Simulation summary

HSE06 hybrid DFT gives the complex formed by a Ga substitutional on Al and a Ge substitutional on Al (GaAl–GeAl) in wurtzite AlN (charge 0, spin 1/2, about Cs symmetry, nucleus: Al with 4 N at 1.86 to 1.89 Å, 3.19 Å from the atom with the most spin) (remark: this charge is never the stable one; the isotropic part lacks core polarization) a ²⁷Al principal hyperfine constant A_ii (smallest in magnitude) of 19.4 MHz, an intermediate-magnitude principal value of the ²⁷Al hyperfine tensor of 19.6 MHz and a largest-magnitude principal component of A(²⁷Al) of 25.7 MHz. HSE06 hybrid DFT gives a Mg substitutional on Al (MgAl) in theta-Al2O3 (charge +1, spin 1, on the Al site with 6 O at a mean 1.93 Å, about Cs symmetry, nucleus: Al with 4 O at 1.73 to 1.83 Å, 1.83 Å from the atom with the most spin, mean of 2 alike) (remark: the isotropic part lacks core polarization) a ²⁷Al principal hyperfine constant A_ii (smallest in magnitude) of -9.98 MHz, an intermediate-magnitude principal value of the ²⁷Al hyperfine tensor of -11.6 MHz and a largest-magnitude principal component of A(²⁷Al) of -12.1 MHz.